formula & system & functional & remark & thermochemical threshold energy at 0 K [eV] \\
\hline
the gas-phase dissociative electron attachment e⁻ + Mo(NtBu)F → Mo(NtBu)⁻ + F & - & r²SCAN-D4//ωB97X-D3(BJ) & not checked against measurements & 5.65 \\
gas-phase dissociative ionization e⁻ + BH3(OMe2) → BH3⁺ + Me2O + 2 e⁻ & - & B2GP-PLYP-D3(BJ)//ωB97X-D3(BJ) & not checked against measurements & 12.58 \\
gas-phase dissociative electron attachment e⁻ + Me2NNH2 → NMe2 + NH2⁻ & parent molecule: 1,1-dimethylhydrazine & PBE0-D3(BJ)//ωB97X-D3(BJ) & not checked against measurements & 1.94 \\
gas-phase dissociative electron attachment e⁻ + SeMe(SH) → SeMe⁻ + SH & - & r²SCAN-D4//ωB97X-D3(BJ) & not checked against measurements & 0.72 \\
electron-impact cracking of GeF$_2$Br gas to GeFBr⁺ + F + 2e⁻ & - & ωB97M-V//ωB97X-D3(BJ) & not checked against measurements & 13.41 \\
gas-phase dissociative ionization e⁻ + AlCpCl → AlCl⁺ + Cp + 2 e⁻ & - & B2GP-PLYP-D3(BJ)//ωB97X-D3(BJ) & not checked against measurements & 10.73 \\
gas-phase electron-impact dissociative ionization MnO(OH)$_2$ + e⁻ → O⁺ + Mn(OH)$_2$ + 2e⁻ & - & ωB97M-V//ωB97X-D3(BJ) & not checked against measurements; the double hybrid and the other functionals disagree & 16.66 \\
dissociation of an isolated SiCl$_3$(NCO) molecule into SiCl$_2$(NCO) and Cl⁻ upon capture of a free electron & - & B2GP-PLYP-D3(BJ)//ωB97X-D3(BJ) & not checked against measurements & 1.17 \\
electron-attachment-induced fragmentation of vapor-phase TaCl$_3$(OH) into TaCl$_2$(OH)⁻ and neutral Cl & - & B2GP-PLYP-D3(BJ)//ωB97X-D3(BJ) & not checked against measurements & 3.34 \\
gas-phase dissociative ionization e⁻ + Pt(cod) → Pt + cod⁺ + 2 e⁻ & cod: 1,5-cyclooctadiene & r²SCAN-D4//ωB97X-D3(BJ) & not checked against measurements; a ground state's spin is unsure & 11.05 \\
gas-phase dissociative ionization e⁻ + SnH2Ph → SnH2 + Ph⁺ + 2 e⁻ & - & PBE0-D3(BJ)//ωB97X-D3(BJ) & not checked against measurements & 10.42 \\
gas-phase dissociative electron attachment e⁻ + GaMe2(NiPr2) → GaMe2 + NiPr2⁻ & - & PBE0-D3(BJ)//ωB97X-D3(BJ) & not checked against measurements & 2.56 \\
the gas-phase dissociative electron attachment e⁻ + In(CH2Ph)Cl2 → InCl2 + CH2Ph⁻ & - & PBE0-D3(BJ)//ωB97X-D3(BJ) & not checked against measurements & 1.23 \\
gas-phase dissociative ionization e⁻ + Hf(NMe2)(OH)2 → Hf(OH)2 + NMe2⁺ + 2 e⁻ & - & PBE0-D3(BJ)//ωB97X-D3(BJ) & not checked against measurements; a ground state's spin is unsure; the ion is taken intact, though it has a lower isomer & 12.53 \\
dissociation of an isolated HfBr$_4$ molecule into HfBr$_3$ and Br⁻ upon capture of a free electron & - & r²SCAN-D4//ωB97X-D3(BJ) & not checked against measurements & 1.24 \\
gas-phase dissociative electron attachment e⁻ + GeH2(tBu) → GeH(tBu)⁻ + H & - & r²SCAN-D4//ωB97X-D3(BJ) & not checked against measurements & 1.41 \\
the gas-phase ion-pair formation e⁻ + nPrCOOH → CH3CH2CHC(O)OH⁺ (rearranged) + H⁻ + e⁻ & parent molecule: butyric acid & ωB97M-V//ωB97X-D3(BJ) & not checked against measurements & 9.81 \\
reaction WCl$_3$Br$_2$(g) + e⁻ → WCl$_3$Br⁺(g) + Br⁻(g) + e⁻ & - & r²SCAN-D4//ωB97X-D3(BJ) & not checked against measurements & 6.82 \\
gas-phase dissociative ionization e⁻ + Co(tmeda) → Co⁺ + tmeda + 2 e⁻ & tmeda: tetramethylethylenediamine & B2GP-PLYP-D3(BJ)//ωB97X-D3(BJ) & not checked against measurements; a ground state's spin is unsure; an electronic state is unsure & 8.06 \\
gas-phase electron-impact dissociative ionization WOCl + e⁻ → Cl⁺ + WO + 2e⁻ & - & r²SCAN-D4//ωB97X-D3(BJ) & not checked against measurements; a ground state's spin is unsure & 18.00 \\
reaction MoSCl$_4$(g) + e⁻ → MoCl$_4$⁺(g) + S⁻(g) + e⁻ & - & ωB97M-V//ωB97X-D3(BJ) & not checked against measurements; unsure, as CCSD(T) disagrees & 9.27 \\
the gas-phase dissociative ionization e⁻ + TaF5(NHMe2) → TaF4(NHMe2) + F⁺ + 2 e⁻ & - & ωB97M-V//ωB97X-D3(BJ) & not checked against measurements & 23.71 \\
gas-phase dissociative electron attachment e⁻ + AlMe2(OAc) → AlMe(OAc)⁻ + CH3 & - & PBE0-D3(BJ)//ωB97X-D3(BJ) & not checked against measurements & 2.77 \\
dissociation of an isolated AsO$_2$(OH) molecule into AsO(OH) and O⁻ upon capture of a free electron & - & r²SCAN-D4//ωB97X-D3(BJ) & not checked against measurements & 1.51 \\